Task: estimate the r²SCAN+rVV10//rev-vdW-DF2 result for COOH(a) → COH(a) + O(a) on the Rh(211) facet (remark: the same calculation in rev-vdW-DF2 missed its lab check; the slab's lower magnetic state isn't used).
Answer: intrinsic activation energy of the surface step, from the adsorbed reactant 1.32 eV